First-principles data

1. orthorhombic Sc6RhAl5 [Cmmm, #65]: r2SCAN electrons per atom (filled shells, Sc 3d) 1.9, band centre from the Fermi level (filled shells, Sc 3d) -2.10 eV, electrons per atom (filled shells, Rh 4d) 8.3, band centre from the Fermi level (filled shells, Rh 4d) -2.93 eV, electrons per atom (filled shells, Al 3p) 2.4, band centre from the Fermi level (filled shells, Al 3p) -2.76 eV
2. orthorhombic Rb2CdI2Cl2 [Ama2, #40]: r²SCAN+rVV10 electrons per atom (filled shells, Cl 3p) 5.7, band centre from the valence band top (filled shells, Cl 3p) -1.55 eV
3. orthorhombic Ag3TaS4 [Pmn21, #31]: r2SCAN electrons per atom (filled shells, Ag 4d) 9.8, band centre from the valence band top (filled shells, Ag 4d) -3.21 eV, electrons per atom (filled shells, Ta 5d) 3.6, electrons per atom (filled shells, S 3p) 4.7, band centre from the valence band top (filled shells, S 3p) -3.15 eV
4. Ba2CaMg3F12 [R-3m]: r2SCAN electrons per atom (filled shells, Ba 5p) 5.9, band centre from the valence band top (filled shells, Ba 5p) -8.93 eV, electrons per atom (filled shells, F 2p) 5.8, band centre from the valence band top (filled shells, F 2p) -1.29 eV
5. orthorhombic ScRuGe2 [Pbam, #55]: r2SCAN electrons per atom (filled shells, Ge 4p) 2.8, band centre from the Fermi level (filled shells, Ge 4p) -3.47 eV
6. tetragonal Na4US5 [I4/m, #87]: r2SCAN electrons per atom (filled shells, U 6d) 2.9, electrons per atom (filled shells, U 5f) 2.8, band centre from the valence band top (filled shells, U 5f) -1.08 eV, electrons per atom (filled shells, S 3p) 4.7, band centre from the valence band top (filled shells, S 3p) -1.47 eV
7. Zr3NiGa3 [C2/m]: r2SCAN electrons per atom (filled shells, Ga 4p) 2.5, band centre from the Fermi level (filled shells, Ga 4p) -2.45 eV
8. orthorhombic LaRuIn4 [Pmma, #51]: r2SCAN electrons per atom (filled shells, In 5s) 1.0, band centre from the Fermi level (filled shells, In 5s) -5.61 eV, electrons per atom (filled shells, In 5p) 2.0, band centre from the Fermi level (filled shells, In 5p) -2.92 eV